Computed values

crystal	space group	system	experiment	functional	remark	result
AgCd2GaSe4	I-42m	Al_Ga center, 1 in 5	undoped AgCd2GaSe4 (phase not stated): band gap = 1.7 eV (293 K, approximate value)	RS-DDH	-	calculated widest gap near the Fermi level 1.555 eV; calculated gap between filled and empty levels 1.555 eV
Ti5Au2Al	I4/mmm	(100) surface, 8.0 Å film	-	r²SCAN	-	density of states within about 0.2 eV of the Fermi level 1.046 states/eV per atom
Pt2ZnGe2(0001) surface	P-3m1	10.3 Å film	-	GGA-PBEsol	-	density of states within about 0.2 eV of the Fermi level 0.223 states/eV per atom
In2CdGeSe4	I-42m	-	-	r2SCAN+rVV10	-	formation energy -0.4 eV/atom
HfRuCoAl	F-43m	Zn substituting for Al, 1 in 8	-	HSE	-	substitution energy 1.8 eV
MgYSc2Zn4	R-3m	-	-	HSE	-	bulk modulus 66 GPa
SrCu3Ge2	P63/mmc	Ni_Cu center (7-fold site), 1 in 18	-	r2SCAN+rVV10	-	density of states within about 0.4 eV of the Fermi level 0.384 states/eV per atom
W3Mo2Ge2Si8	C2/m	In_Ge center, 1 in 6	-	GGA-PBEsol	-	density of states within about 0.4 eV of the Fermi level 0.186 states/eV per atom
Ag3Cu	P4/nmm	Cd_Ag center (site 3 of 3), 1 in 24	-	r²SCAN	-	density of states within about 0.4 eV of the Fermi level 0.282 states/eV per atom
Sr2Cu3S4O	Imm2	-	-	GGA-PBEsol	-	formation energy -1.0 eV/atom
TlSbTeO6	P312	-	-	r2SCAN+SOC	-	hole mass (harmonic mean over directions) 0.801 m_e
Ta4C5	I4/m	-	-	mBEEF	-	density of states within about 0.4 eV of the Fermi level 0.335 states/eV per atom
SrPdZnGa	R3m	Pd_Ga (q = 0) center, 32-atom cell	-	r²SCAN	-	density of states within about 0.4 eV of the Fermi level 0.436 states/eV per atom
NbWV2S8	Imm2	Cl_S center (site 2 of 4), 1 in 16	-	r2SCAN+D3(BJ)	-	density of states within about 0.4 eV of the Fermi level 0.350 states/eV per atom; spin polarisation near the Fermi level -19.19 %; net spin moment of the cell 2.975 μB; largest spin moment on one atom 0.962 μB
SrZn2AlSi	I4mm	V_Sr (q = 0) center, 25-atom cell, from the pure elements	-	MACE-MPA-0 (machine-learned potential)	-	formation energy 2.8 eV
TaPtCu4	F-43m	Ni_Cu center, 6.25% Ni	-	r²SCAN	doubtful: the average over energy may be far from the value at the Fermi level itself, and can even change the other way	density of states within about 0.4 eV of the Fermi level 0.450 states/eV per atom
AlB2-type ThSi2	-	V_Th (q = 0) center, 24-atom cell	-	r²SCAN	doubtful	density of states within about 0.4 eV of the Fermi level 0.569 states/eV per atom
Co2HfSi2	I4/mmm	-	-	r2SCAN+rVV10	-	density of states within about 0.4 eV of the Fermi level 0.468 states/eV per atom
CoNi3Al2	P4mm	Al_Ni (q = 0) center (site 1 of 3), 24-atom cell, from the pure elements	-	GGA-PBEsol	-	formation energy -0.3 eV
rocksalt NpTe(110) surface	-	8.6 Å film	-	r2SCAN+SOC	-	magnetic moment 2.2 μB/atom
Ba2HgS3	Pnma	O_S center (site 1 of 3), 1 in 24	-	RS-DDH	-	calculated widest gap near the Fermi level 2.431 eV; calculated gap between filled and empty levels 2.431 eV
Ti2TaNbCo12	P4/mmm	-	-	PBEsol+DMFT	-	largest lasting moment of a d shell in the paramagnet 0.265 μB; largest instantaneous moment of a d shell 1.730 μB
TaRh2(001) surface	Pnma	16.5 Å film	-	HISS	-	work function 4.3 eV
CuSbS2(110) surface	C2/c	9.8 Å film	CuSbS2 (phase not stated): electron affinity = 3.43 eV (measured ionisation energy minus 300 K indirect gap, XPS and optical absorption)	r²SCAN	-	electron affinity 4.5 eV